DFT results

Ba2Sn2Sb2As [C2/m] by r²SCAN+rVV10 -> PDOS(E_F) of arsenic 4p orbitals per eV per atom of As 0.41
Ca4La2Sb3O2 [I4/mmm] by r²SCAN+rVV10 -> PDOS(E_F) of calcium 3d orbitals per eV per atom of Ca 0.061, PDOS(E_F) of lanthanum 5d orbitals per eV per atom of La 1.07, PDOS(E_F) of lanthanum 4f orbitals per eV per atom of La 0.11, PDOS(E_F) of antimony 5s orbitals per eV per atom of Sb 0.002, PDOS(E_F) of antimony 5p orbitals per eV per atom of Sb 0.038, PDOS(E_F) of oxygen 2p orbitals per eV per atom of O 0.041
CuSeS [Pmn21] by r2SCAN meta-GGA -> PDOS(E_F) of copper 3d orbitals per eV per atom of Cu 0.38, PDOS(E_F) of selenium 4p orbitals per eV per atom of Se 0.52, PDOS(E_F) of sulfur 3p orbitals per eV per atom of S 0.39
yttrium germanide Y2Ge5 [Pmmn] by r2SCAN meta-GGA -> PDOS(E_F) of yttrium 4d orbitals per eV per atom of Y 0.42, PDOS(E_F) of germanium 4s orbitals per eV per atom of Ge 0.022, PDOS(E_F) of germanium 4p orbitals per eV per atom of Ge 0.27
Sn4AsTe2Se [P2/m] by r²SCAN+rVV10 -> PDOS(E_F) of selenium 4p orbitals per eV per atom of Se 0.19
Ti5TaSn2 intermetallic [I4/mmm] by r2SCAN meta-GGA -> PDOS(E_F) of titanium 3d orbitals per eV per atom of Ti 0.92, PDOS(E_F) of tantalum 5d orbitals per eV per atom of Ta 0.50, PDOS(E_F) of tin 5s orbitals per eV per atom of Sn 0.010, PDOS(E_F) of tin 5p orbitals per eV per atom of Sn 0.23
Hg2(HF2)F4 [C2/m] by r2SCAN meta-GGA -> PDOS(E_F) of mercury 5d orbitals per eV per atom of Hg 0.43, PDOS(E_F) of hydrogen 1s orbitals per eV per atom of H 0.00, PDOS(E_F) of fluorine 2p orbitals per eV per atom of F 0.24
manganese aluminum tin carbide Mn4AlSnC2 [P-6m2] by r2SCAN meta-GGA -> PDOS(E_F) of manganese 3d orbitals per eV per atom of Mn 0.81, PDOS(E_F) of aluminum 3p orbitals per eV per atom of Al 0.15, PDOS(E_F) of tin 5s orbitals per eV per atom of Sn 0.088, PDOS(E_F) of tin 5p orbitals per eV per atom of Sn 0.18, PDOS(E_F) of carbon 2p orbitals per eV per atom of C 0.069
CaLaRhPd intermetallic [Amm2] by r2SCAN meta-GGA -> PDOS(E_F) of calcium 3d orbitals per eV per atom of Ca 0.10, PDOS(E_F) of lanthanum 5d orbitals per eV per atom of La 0.19, PDOS(E_F) of lanthanum 4f orbitals per eV per atom of La 0.022, PDOS(E_F) of rhodium 4d orbitals per eV per atom of Rh 0.10, PDOS(E_F) of palladium 4d orbitals per eV per atom of Pd 0.048
zirconium titanium zinc carbide ZrTi2ZnC [P4/mmm] by r2SCAN meta-GGA -> PDOS(E_F) of zirconium 4d orbitals per eV per atom of Zr 0.51, PDOS(E_F) of titanium 3d orbitals per eV per atom of Ti 0.76, PDOS(E_F) of zinc 3d orbitals per eV per atom of Zn 0.017, PDOS(E_F) of carbon 2p orbitals per eV per atom of C 0.033
nickel iridium vanadium sulfide NiIrVS4 [Imma] by r2SCAN meta-GGA -> PDOS(E_F) of nickel 3d orbitals per eV per atom of Ni 1.02, PDOS(E_F) of iridium 5d orbitals per eV per atom of Ir 0.63, PDOS(E_F) of vanadium 3d orbitals per eV per atom of V 0.72, PDOS(E_F) of sulfur 3p orbitals per eV per atom of S 0.29
Ni2Ga2Si [P-3m1] by r2SCAN meta-GGA -> PDOS(E_F) of nickel 3d orbitals per eV per atom of Ni 0.26, PDOS(E_F) of gallium 4s orbitals per eV per atom of Ga 0.034, PDOS(E_F) of gallium 4p orbitals per eV per atom of Ga 0.13, PDOS(E_F) of silicon 3p orbitals per eV per atom of Si 0.23
ScMgIn2 intermetallic [P4/mmm] by r2SCAN meta-GGA -> PDOS(E_F) of scandium 3d orbitals per eV per atom of Sc 0.66, PDOS(E_F) of indium 5s orbitals per eV per atom of In 0.027, PDOS(E_F) of indium 5p orbitals per eV per atom of In 0.19
YRu4Sn6 [I-42m] by r2SCAN meta-GGA -> PDOS(E_F) of yttrium 4d orbitals per eV per atom of Y 0.58, PDOS(E_F) of ruthenium 4d orbitals per eV per atom of Ru 0.92, PDOS(E_F) of tin 5s orbitals per eV per atom of Sn 0.031, PDOS(E_F) of tin 5p orbitals per eV per atom of Sn 0.36
Ti4NbS8 [R-3m] by r2SCAN meta-GGA -> PDOS(E_F) of titanium 3d orbitals per eV per atom of Ti 1.15, PDOS(E_F) of niobium 4d orbitals per eV per atom of Nb 0.71, PDOS(E_F) of sulfur 3p orbitals per eV per atom of S 0.10
CoCu2 [Cmcm] by r2SCAN meta-GGA -> PDOS(E_F) of cobalt 3d orbitals per eV per atom of Co 0.74, PDOS(E_F) of copper 3d orbitals per eV per atom of Cu 0.11
Ba2InSnTe5 [Cmc21] by r²SCAN+rVV10 -> PDOS(E_F) of tellurium 5p orbitals per eV per atom of Te 0.34
Pd7GaP2Te2 [I4/mmm] by r2SCAN meta-GGA -> PDOS(E_F) of palladium 4d orbitals per eV per atom of Pd 0.13, PDOS(E_F) of gallium 4s orbitals per eV per atom of Ga 0.063, PDOS(E_F) of gallium 4p orbitals per eV per atom of Ga 0.20, PDOS(E_F) of phosphorus 3p orbitals per eV per atom of P 0.29, PDOS(E_F) of tellurium 5s orbitals per eV per atom of Te 0.022, PDOS(E_F) of tellurium 5p orbitals per eV per atom of Te 0.54
ScRu2Al2 intermetallic [P4/mbm] by r2SCAN meta-GGA -> PDOS(E_F) of scandium 3d orbitals per eV per atom of Sc 0.24, PDOS(E_F) of ruthenium 4d orbitals per eV per atom of Ru 0.59, PDOS(E_F) of aluminum 3p orbitals per eV per atom of Al 0.15
NbRuSi [Ima2] by r2SCAN meta-GGA -> PDOS(E_F) of niobium 4d orbitals per eV per atom of Nb 0.98, PDOS(E_F) of ruthenium 4d orbitals per eV per atom of Ru 0.74, PDOS(E_F) of silicon 3p orbitals per eV per atom of Si 0.096
Chevrel phase CdMo6Se8 by r2SCAN meta-GGA -> PDOS(E_F) of cadmium 4d orbitals per eV per atom of Cd 0.007, PDOS(E_F) of molybdenum 4d orbitals per eV per atom of Mo 1.03, PDOS(E_F) of selenium 4p orbitals per eV per atom of Se 0.38
barium calcium palladium oxide BaCa2PdO5 [Immm] by r2SCAN meta-GGA -> PDOS(E_F) of barium 5d orbitals per eV per atom of Ba 0.003, PDOS(E_F) of calcium 3d orbitals per eV per atom of Ca 0.006, PDOS(E_F) of palladium 4d orbitals per eV per atom of Pd 0.19, PDOS(E_F) of oxygen 2p orbitals per eV per atom of O 0.056
Sc4Pt2Ga intermetallic [R-3m] by r2SCAN meta-GGA -> PDOS(E_F) of scandium 3d orbitals per eV per atom of Sc 0.75, PDOS(E_F) of platinum 5d orbitals per eV per atom of Pt 0.092, PDOS(E_F) of gallium 4s orbitals per eV per atom of Ga 0.059, PDOS(E_F) of gallium 4p orbitals per eV per atom of Ga 0.16
ytterbium rhodium phosphide YbRh6P4 [P-6] by r2SCAN meta-GGA -> PDOS(E_F) of ytterbium 5d orbitals per eV per atom of Yb 0.22, PDOS(E_F) of ytterbium 4f orbitals per eV per atom of Yb 3.91, PDOS(E_F) of rhodium 4d orbitals per eV per atom of Rh 0.56, PDOS(E_F) of phosphorus 3p orbitals per eV per atom of P 0.23
BaCaMgAu2 intermetallic [I-4m2] by r2SCAN meta-GGA -> PDOS(E_F) of barium 5d orbitals per eV per atom of Ba 0.87, PDOS(E_F) of calcium 3d orbitals per eV per atom of Ca 0.59, PDOS(E_F) of gold 5d orbitals per eV per atom of Au 0.049
Sc3RhIn2AlGe2 [Amm2] by r2SCAN meta-GGA -> PDOS(E_F) of scandium 3d orbitals per eV per atom of Sc 0.64, PDOS(E_F) of rhodium 4d orbitals per eV per atom of Rh 0.25, PDOS(E_F) of indium 5s orbitals per eV per atom of In 0.015, PDOS(E_F) of indium 5p orbitals per eV per atom of In 0.18, PDOS(E_F) of aluminum 3p orbitals per eV per atom of Al 0.13, PDOS(E_F) of germanium 4s orbitals per eV per atom of Ge 0.017
TiPd3Au4 intermetallic [Immm] by r2SCAN meta-GGA -> PDOS(E_F) of titanium 3d orbitals per eV per atom of Ti 0.89, PDOS(E_F) of palladium 4d orbitals per eV per atom of Pd 0.19, PDOS(E_F) of gold 5d orbitals per eV per atom of Au 0.089
HfTiCSe [P-3m1] by r2SCAN meta-GGA -> PDOS(E_F) of hafnium 5d orbitals per eV per atom of Hf 0.17, PDOS(E_F) of titanium 3d orbitals per eV per atom of Ti 0.44, PDOS(E_F) of carbon 2p orbitals per eV per atom of C 0.024, PDOS(E_F) of selenium 4p orbitals per eV per atom of Se 0.027
tantalum nickel germanide Ta2NiGe [P-1] by r2SCAN meta-GGA -> PDOS(E_F) of tantalum 5d orbitals per eV per atom of Ta 0.83, PDOS(E_F) of nickel 3d orbitals per eV per atom of Ni 0.66, PDOS(E_F) of germanium 4s orbitals per eV per atom of Ge 0.026, PDOS(E_F) of germanium 4p orbitals per eV per atom of Ge 0.15
HfCuIn intermetallic [Cmcm] by r2SCAN meta-GGA -> PDOS(E_F) of hafnium 5d orbitals per eV per atom of Hf 0.86, PDOS(E_F) of copper 3d orbitals per eV per atom of Cu 0.072, PDOS(E_F) of indium 5s orbitals per eV per atom of In 0.017, PDOS(E_F) of indium 5p orbitals per eV per atom of In 0.17
Ta4Nb3Fe intermetallic [P4/mmm] by r2SCAN meta-GGA -> PDOS(E_F) of tantalum 5d orbitals per eV per atom of Ta 0.86, PDOS(E_F) of niobium 4d orbitals per eV per atom of Nb 1.01, PDOS(E_F) of iron 3d orbitals per eV per atom of Fe 0.60
AgSb2S4 [C2/c] by r2SCAN meta-GGA -> PDOS(E_F) of silver 4d orbitals per eV per atom of Ag 0.12, PDOS(E_F) of antimony 5s orbitals per eV per atom of Sb 0.24, PDOS(E_F) of antimony 5p orbitals per eV per atom of Sb 0.024, PDOS(E_F) of sulfur 3p orbitals per eV per atom of S 0.42